inverse perovskite La3InN was studied in DFT-PBEsol, where its ωln equals 13.0 meV, its London penetration depth λL in the clean limit equals 65 nm, its clean-limit coherence length equals 4447 nm and its product λ⟨ω²⟩ of EPC constant and mean square phonon frequency equals 129 meV².

Within r2SCAN+rVV10, cesium dibromochloride in P4/nmm, No. 129 is found to have an atomic volume of 43.4 Å^3/atom.